Ti$_5$VZn$_4$ in P4/mmm, #123 / r2SCAN+SOC / magnetocrystalline anisotropy constant 0.033 MJ/m³ / E$_{MCA}$ 0.032 meV per magnetic atom
Fe$_3$Ni$_2$Pt$_4$ in C2/m, #12 / r2SCAN+SOC / magnetocrystalline anisotropy constant 2.43 MJ/m³ / E$_{MCA}$ 0.37 meV per magnetic atom / anisotropy field 5.0 T / magnetic hardness parameter √(K/(μ₀M_s²)) 1.43 / upper bound on (BH)_max 296 kJ/m³
MgCrRh$_2$ in P4/mmm, #123 / r2SCAN+SOC / magnetocrystalline anisotropy constant -0.28 MJ/m³ / E$_{MCA}$ -0.10 meV per magnetic atom
Ti$_3$PtZn$_2$ in P4mm, #99 / r2SCAN+SOC / magnetocrystalline anisotropy constant 0.23 MJ/m³ / E$_{MCA}$ 0.14 meV per magnetic atom